{"formula": "orthorhombic Cs4AuF", "sg": "Cmcm", "xc": "r²SCAN", "shortest Cs–F bond length [Å]": 2.80, "shortest Cs–Au bond length [Å]": 3.62}
{"formula": "CsRbH2Cl4", "sg": "I422", "xc": "r2SCAN+rVV10", "shortest H–Cl bond length [Å]": 1.56, "shortest Cs–Cl bond length [Å]": 3.45, "shortest Rb–Cl bond length [Å]": 3.45}
{"formula": "monoclinic K3NpSn2Te6", "sg": "C2/m", "xc": "r2SCAN+rVV10", "shortest Np–Te bond length [Å]": 3.05, "shortest Sn–Te bond length [Å]": 3.13, "shortest K–Te bond length [Å]": 3.49}
{"formula": "tetragonal Mg14CoAlO16", "sg": "P4/mmm", "xc": "r2SCAN+U", "shortest Al–O bond length [Å]": 1.93, "shortest Mg–O bond length [Å]": 1.96, "shortest Co–O bond length [Å]": 2.10}